Zn-doped Cu by DFT-r2SCAN => slope of the stacking-fault energy -2.18 mJ/m² per at.%, stacking-fault energy of the pure metal 51.1 mJ/m², volume added per dissolved atom 1.91 Å³
Sr-doped Cu by DFT-r2SCAN => slope of the stacking-fault energy -5.46 mJ/m² per at.%, stacking-fault energy of the pure metal 51.1 mJ/m², volume added per dissolved atom 20.6 Å³
Ba-doped Cu by DFT-r2SCAN => slope of the stacking-fault energy -7.21 mJ/m² per at.%, stacking-fault energy of the pure metal 51.1 mJ/m², volume added per dissolved atom 25.4 Å³